First-principles data

wurtzite GaN (P63mc), Li on Ga's site next to interstitial H, charge +1, spin 1, about Cs symmetry, nucleus: Ga with 4 N at 1.93 to 1.95 Å, 1.95 Å from the atom with the most spin, mean of 2 alike, the higher in isotropic coupling's size of 2 such
functional: PBEsol on HSE06 geometries
quadrupole coupling eQVzz/h of ⁶⁹Ga: 8.79 MHz
net spin on the atom (in its Voronoi cell): 0.000 electrons